Formula & Space group & Functional & Energy of formation [eV/atom] \\
\hline
Ag3Ti2 & P4/nmm & DFT-PBEsol & 0.0 \\
Hf4Fe4Ir2Rh2AlIn3 & Fmm2 & PET-OMat-S (machine-learned potential) & -0.5 \\